{"formula": "La3P2S", "sg": "P-3m1", "xc": "WC", "DOS within ~0.2 eV of E_F [states/eV per atom]": 0.307}
{"formula": "SrIrBN", "sg": "P4/nmm", "case": "C atom occupying a N lattice site (CN), substitution level 1/8", "xc": "r2SCAN", "DOS within ~0.4 eV of E_F [states/eV per atom]": 0.452}
{"formula": "Hg4ZnS5 (100)", "sg": "I-4m2", "case": "8.1-Å-thick slab", "xc": "LDA", "remark": "doubtful: it includes the strain energy of another functional's geometry", "γ_surf [J/m^2]": 0.4}
{"formula": "V7Ni", "sg": "Im-3m", "case": "Cu substituting for Ni, 1 in 4", "xc": "r2SCAN", "a-axis lattice constant [Å]": 5.899, "mean distance between the dopant and its 8 nearest neighbours [Å]": 2.578, "change in cell volume per atom [%]": 0.421}